Simulation summary

* tetragonal Hf5BN4 (I4/m, #87), dilute Lu dopant: r²SCAN heat of solution of Lu on Hf's site -0.60 eV, heat of solution of Lu on Hf's site at saturation 0.26 eV, change of volume by one atom of Lu on Hf's site 2.5 Å³